Computed values

At the r²SCAN level, 2H-LiNbSe2 (P6_3/mmc) shows a mass density of 5.87 g/cm³, an energy relative to the most stable decomposition products of -28 meV atom⁻¹ and a cohesion energy of 4.51 eV per atom. At the r²SCAN level, Ca3Be23Si4 (P321) shows a mass density of 2.04 g/cm³, a cohesion energy of 3.74 eV per atom and an electronic DOS g(E_F) of 0.23 per eV per atom. According to GGA-PBE, CeBe4N4 (I4/m) has a mass density of 4.99 g/cm³, an energy relative to the most stable decomposition products of 75 meV atom⁻¹ and a cohesion energy of 5.55 eV per atom. At the r²SCAN level, AgSe2 (Pnnm) shows a mass density of 6.25 g/cm³, a cohesion energy of 2.73 eV per atom and an electronic DOS g(E_F) of 0.444 per eV per atom. According to r2SCAN+rVV10, BaSr2B2N4 (I4/mmm) has a mass density of 4.31 g/cm³, an energy relative to the most stable decomposition products of 76 meV atom⁻¹ and a cohesion energy of 5.44 eV per atom. At the r2SCAN+rVV10 level, Br (Cmcm) shows a mass density of 4.26 g/cm³. Measurements on Br2 (solid, Cmce) find a density of 4.05 g/cm³. According to r2SCAN+U, BaMnCl5 (P4/mmm) has a mass density of 2.94 g/cm³ and an electronic DOS g(E_F) of 0.212 per eV per atom. At the r²SCAN level, SrIrIn2 (Cmcm) shows a mass density of 8.71 g/cm³, an energy relative to the most stable decomposition products of -43 meV atom⁻¹, a cohesion energy of 3.96 eV per atom and an electronic DOS g(E_F) of 0.49 per eV per atom.